Calculations on Si₀.₅Ge₀.₅(100) p(2×2) buckled-dimer surface with 9.8 H atoms nm⁻² adsorbed on the initially clean surface (1.23 nm² cell) with r²SCAN+rVV10 (remark: a rebuilt layer, which a real surface needn't reach; from a provisional projection; one random arrangement of the alloy) yield an average ICOHP per intact back bond to Ge or Si prior to modification, for surface Si subsequently coordinated by 1 added H of -5.82 eV and a bond-averaged ICOHP after surface treatment for the surviving backbonds to Ge and Si of a surface Si atom with 1 newly attached H of -5.49 eV.